PBEsol predicts that LiAl3As2Se2 [P-4m2] has an elastic Debye temperature of 308.3 K.
GW (G0W0 from HSE06) predicts that cubic IrNbPb [No. 216] has a calculated band gap of 1.06 eV.
PBEsol gives tetragonal CaCu$_2$ScTa [No. 119] a lowest optical phonon at the zone centre (negative if imaginary) of 67.88 cm⁻¹, a resistivity from phonons at 300 K (in the basal plane) of 134.0 μΩ cm, a resistivity from phonons at 300 K (along c) of 230.0 μΩ cm, an electron-phonon coupling constant λ of 0.786 and an electrons' mean free path at 300 K of 1.505 nm.
HSE06 predicts that rhombohedral ordered Cd$_{0.25}$Mg$_{0.75}$S [No. 160] (at a pressure of 0.5 GPa) has a calculated smallest direct gap of 3.336 eV.
r2SCAN-L predicts that rhombohedral B$_2$Mo (at a pressure of 10 GPa) has a density of states within about 0.2 eV of the Fermi level of 0.314 states/eV per atom.
PBEsol+SOC gives hexagonal InMn [No. 191] a net moment of 1.58 μB per atom.
PBEsol predicts that rhombohedral BiKSeTe [No. 160] has a volume of 32.8 Å³ per atom.
PBEsol gives trigonal Al$_3$AuP$_4$ [No. 156] a volume of 20.5 Å³ per atom.
SevenNet-0 (machine-learned potential) predicts that trigonal In$_3$Pd$_2$Rh [No. 164] (remark: without LO-TO splitting) has a top optical phonon of 151 cm⁻¹.
HSE06 predicts that monoclinic AuLiO$_2$ [No. 12] has a density of 8.620 g/cm³, a mean distance to the nearest neighbour of 2.017 Å, a lattice constant a of 6.005 Å, a lattice constant b of 2.975 Å, a lattice constant c of 5.797 Å and a β of the conventional cell of 118.7 °.
PBEsol predicts that trigonal ClCsO$_6$Ti [No. 149] has a calculated band gap of 1.21 eV.
LDA gives rhombohedral GeMgN$_2$ [No. 166] a hole mass (harmonic mean over directions) of 0.699 m_e.